At the PBE level, rhombohedral potassium gold antimonide K3Au3Sb2 in R-3m, no. 166 (+1.5% uniaxial deformation along [0001]) shows a wavenumber of the lowest-lying optical phonon at the Brillouin zone centre (negative if imaginary) of 28.04 cm⁻¹.